We ran DFT (LDA) on MnO4 (space group P2/m, No. 10) (alternating spin-up and spin-down (100) planes) (remark: doubtful: it includes the strain energy of another functional's geometry) and found that its energy difference ΔE with respect to the ferromagnetically initialised state is -82.32 meV per Mn atom.